Calculated properties

[r²SCAN on HSE06 geometries] beta-silicon nitride, Fe_{i}, charge 0, spin 1, about S6 symmetry, nucleus: N with 3 Si at 1.73 Å, 4.44 Å from the atom with the most spin, mean of 6 alike (remark: in a test radical the isotropic part was over 25% off the all-electron value): isotropic part of the nitrogen-14 hyperfine tensor = -0.48 MHz, nitrogen-14 anisotropic hyperfine parameter (A∥ − a)/2 = 0.06 MHz